HSE03 gives MgBeSi<sub>2</sub>As<sub>2</sub>P<sub>2</sub> in C2 a volume of 19.8 Å³ per atom.

optB88-vdW predicts that the intermetallic Sc<sub>5</sub>RhAg<sub>4</sub>(101) surface in P4/mmm (t<sub>film</sub> = 6.5 Å) (remark: doubtful: it includes the strain energy of another functional's geometry) has a surface energy of 1.45 J/m².

PBEsol+D3 gives a freestanding sheet of zinc indium sulfide Zn<sub>2</sub>In<sub>2</sub>S<sub>5</sub> in R3m (1L) (remark: doubtful: it includes the strain energy of another functional's geometry) a formation energy of -0.59 eV per atom.

HSE06+D3(BJ) predicts that the hafnium titanium selenide HfTi<sub>3</sub>Se<sub>8</sub> in P-3m1 (remark: doubtful: it includes the strain energy of another functional's geometry) has an energy of mixing from HfSe2 and TiSe2 in the P-3m1 structure of 13.54 meV/atom.

r²SCAN predicts that a neutral Ti-on-Ta antisite defect (Ti<sub>Ta</sub>) in titanium tantalum tungsten carbide Ti<sub>3</sub>TaWC<sub>5</sub> in R3m (40-atom simulation cell) has a mean outward shift of the defect site's first shell of neighbours of -0.015 Å and a largest shift of a host atom of 0.021 Å.

PBEsol+SOC gives the intermetallic PdNi<sub>3</sub>(10-10) surface in R-3m (t<sub>film</sub> = 3.7 Å) a work function of 4.97 eV.

r²SCAN gives ZnMoO4 in C2/c an electron effective mass of 3.96 electron masses.

vdW-DF2 predicts that a Se-for-Br substitution (Se<sub>Br</sub>) (next to 5 Cs and 1 Rb) in cesium rubidium bromide Cs<sub>3</sub>RbBr<sub>4</sub> in Cmmm (1 of 16 replaced) has a net spin moment of the cell of 1.005 μB.

HSE predicts that a neutral Al vacancy defect (Vac<sub>Al</sub>) in scandium aluminum silicide Sc<sub>2</sub>AlSi<sub>2</sub> in Immm (relative to the pure elements, supercell of 40 atoms) (remark: doubtful: it includes the strain energy of another functional's geometry) has a formation energy of 1.76 eV.

HSE gives a neutral Y-on-In antisite (site 2 of 2) in KYIn2Br6 in R3 (30-atom cell) a theoretical widest gap near the Fermi level of 2.156 eV, a theoretical gap between filled and empty levels of 0.752 eV, a net spin moment of the cell of 2 μB and a largest spin moment on one atom of 0.574 μB.

SCAN gives Ba2LiAg3In4 in P-4m2 a theoretical band gap of 0.00 eV.

PET-OMat-S (machine-learned potential) predicts that CaPdBi in F-43m has a shear modulus (Hill average) of 20.09 GPa, a Young's modulus (Hill average) of 53.73 GPa, an elastic constant C11 of 88.41 GPa, an elastic constant C12 of 38.28 GPa, an elastic constant C44 of 17.32 GPa and a Poisson's ratio (Hill average) of 0.337.

r²SCAN predicts that a neutral Y-on-Ba antisite (site 1 of 2) in Ba3Y2MoO9 in P-3m1 (30-atom cell) has a mean outward shift of the defect site's first shell of neighbours of -0.098 Å and a largest shift of a host atom of 0.204 Å.

AK13 gives BaMnS2O8 in R-3 a largest spin moment on one atom of 4.705 μB.

PET-OMat-S (machine-learned potential) gives InAl3Sb3As in P1 an energy of mixing from InAl3Sb4 and InAl3As4 in the Cm structure of 14.71 meV/atom.

optPBE-vdW gives a vanadium-for-Ge substitution in Tl<sub>2</sub>GeSe<sub>3</sub> in P-1 (1 of 6 replaced) (remark: doubtful: it includes the strain energy of another functional's geometry) a substitution energy of -1.06 eV.

r2SCAN+rVV10 predicts that a (110) slab of niobium germanide Nb<sub>8</sub>Ge in Fmmm (t<sub>film</sub> = 8.3 Å) has a density of states within about 0.2 eV of the Fermi level of 0.905 states/eV per atom.

r²SCAN gives a Na-for-Ba substitution (Na<sub>Ba</sub>) in BaCoSO in P2<sub>1</sub>/m (1 of 8 replaced) a net spin moment of the cell of 1 μB and a largest spin moment on one atom of 2.532 μB.

GGA-PBEsol gives the (100) surface of SrAgAl2Si in Imm2 (8.4 Å film) a surface energy of 1.08 J/m².

BEEF-vdW predicts that an Au-for-Pd substitution (Au<sub>Pd</sub>) (next to 8 Ni and 4 Pd) in intermetallic PtPd<sub>3</sub>Ni<sub>4</sub> in C2/m (1 of 12 replaced) has a density of states within about 0.4 eV of the Fermi level of 1.463 states/eV per atom, a net spin moment of the cell of 16.2 μB and a largest spin moment on one atom of 0.762 μB.

r²SCAN predicts that a neutral S vacancy defect (Vac<sub>S</sub>) (site 1 of 2) in TiS<sub>2</sub> (titanium disulfide) in I4/m (titanium-rich, 36 atoms/cell) has a formation energy of -0.45 eV.

r²SCAN gives Fe (iron) in Fm-3m (remark: doubtful) a net spin moment of the cell of 70.57 μB.

HSE gives a (110) slab of titanium niobium antimonide Ti<sub>2</sub>NbSb in P4/mmm (t<sub>film</sub> = 7.3 Å) (remark: doubtful: it includes the strain energy of another functional's geometry) a surface energy of 1.59 J/m².

SevenNet-0 (machine-learned potential) gives intermetallic Sc<sub>2</sub>CuAg<sub>3</sub> in P4mm a volume of 18.2 Å³ per atom.

GGA-PBEsol gives Fe4Pt4Ni in I4/mmm a density of states within about 0.2 eV of the Fermi level of 1.060 states/eV per atom, a spin polarisation near the Fermi level of -50.33 % and a largest spin moment on one atom of 2.864 μB.

PET-OMat-S (machine-learned potential) gives an In-for-Ag substitution (In<sub>Ag</sub>) (site 1 of 3) in intermetallic Ba<sub>2</sub>Ag<sub>4</sub>Ga<sub>3</sub>Al in C222 (1 of 12 replaced) a substitution energy of -0.39 eV.

HSE gives a P-for-Se substitution (P<sub>Se</sub>) (site 3 of 8) in mercury zinc selenide HgZn<sub>7</sub>Se<sub>8</sub> in Pm (1 of 16 replaced) a theoretical gap between filled and empty levels of 0.000 eV.

HSE predicts that Mg3Hf2TiN6 in C2/m has a theoretical band gap of 1.78 eV.

r2SCAN+D3(BJ) predicts that a neutral Cd vacancy defect (Vac<sub>Cd</sub>) in CdSnAs<sub>2</sub> (cadmium tin arsenide) in P-4m2 (relative to the pure elements, supercell of 32 atoms) (remark: doubtful) has a formation energy of 1.95 eV.

HSE gives the aluminum gallium selenide Al<sub>3</sub>GaSe<sub>6</sub> in Cm a formation energy of -0.93 eV per atom.

r²SCAN gives a neutral Zr vacancy in ZrRhAs in P31m (27-atom cell, from the pure elements) a formation energy of 2.60 eV.

r2SCAN+rVV10 predicts that the intermetallic NbCoAl(100) surface in Pnma (t<sub>film</sub> = 12.1 Å) has a density of states within about 0.2 eV of the Fermi level of 0.848 states/eV per atom.